Simulation summary

SevenNet-l3i5 (machine-learned potential) predicts that ScNi2Si2 (space group #139) has a lowest Γ-point phonon frequency excluding acoustic modes (imaginary reported as negative) of 135.3 cm⁻¹.
TM gives PdNiSn4 (space group #123) a density of electronic states g(E) within roughly 0.4 eV on either side of the Fermi level of 0.395 states/eV per atom.
DFT-PBEsol gives PbSnSSe (space group #160) (under biaxial strain of +0.8% in the (0001) plane) a computed energy gap of 0.0 eV.
rVV10 gives TiPt2S2Se4 (space group #8) a bulk modulus K of 43 GPa.
evGW0@r2SCAN gives BaSnTeO6 (space group P-6c2) a computed energy gap of 5.4 eV.
DFT-PBEsol gives chalcopyrite AgAlS2 (space group #122) (+2% [001] uniaxial strain) a low-frequency dielectric constant of 8.
DFT-HSE06 predicts that Sr2SnO4 (space group #64) (-3% biaxial strain in (100), no Poisson relaxation) (remark: without LO-TO splitting) has a highest optical phonon frequency at Γ of 832 cm⁻¹.
GFN1-xTB (tight binding) gives MoWS2Se2 (space group #8) (remark: doubtful: it relaxed to a cell whose proportions differ from the given one's by over 8%) a volume of 18 Å3/atom.